Simulation summary

1. Pb2Cd2S3Se (No. 166): DFT-r2SCAN (remark: without LO-TO splitting) top zone-centre optical mode 251 cm^-1
2. Li2Nb2Se3O (P3m1): DFT-r2SCAN me* 0.63 m₀
3. Rb2ThSnS4 (P2/m): PET-MAD-S 1.6 (machine-learned potential) shear modulus (VRH average) 24.10 GPa, polycrystalline Young's modulus (Hill) 59.48 GPa, VRH Poisson's ratio 0.234, longitudinal sound velocity vl (polycrystalline) 3.907 km/s, aggregate shear-wave velocity VS 2.302 km/s, Debye temperature (elastic) 245.4 K
4. Pd3Sn (Pmmn), on the lattice of Ag3Sn: DFT-PBEsol (remark: without LO-TO splitting) top zone-centre optical mode 139 cm^-1
5. NiSiP2 (No. 115): DFT-PBEsol (remark: without LO-TO splitting) top zone-centre optical mode 524 cm^-1
6. RbKH2Cl4 (No. 97): r2SCAN-L volume 24.2 Å3/atom
7. YPd2Al3 (P6/mmm), -1.5% biaxial strain in the (10-10) plane: PET-OMat-S (machine-learned potential) strain energy per atom 5.637 meV per atom, average in-plane stress (tensile positive) -3.456 GPa
8. cubic HfV2, on the lattice of TaV2: DFT-HSE06 calculated energy gap 0.00 eV; vs experiment: unstrained HfV2 (C15 Laves (MgCu2 type), Fd-3m): band gap = 0 eV (a metal, no gap)
9. NaCaP (No. 129): DFT-PBEsol bulk elastic modulus 44 GPa
10. MgZnSe2 (No. 33): AK13 me* 0.32 m₀
11. Ta2Al3 (No. 43): DFT-r2SCAN crystal density 9.188 g/cm^3, mean distance to the closest neighbouring atom 2.638 Å, cell parameter a 9.144 Å, length of lattice vector b 13.20 Å, cell parameter along the c axis 5.306 Å, average distance from the Ta site to its 13 nearest neighbors 2.936 Å
12. Ba2IrZnN (P4/mmm), -2% uniaxial strain along [110]: MACE-MPA-0 (machine-learned potential) strain energy per atom 0.588 meV per atom, uniaxial stress σ (positive in tension) -0.349 GPa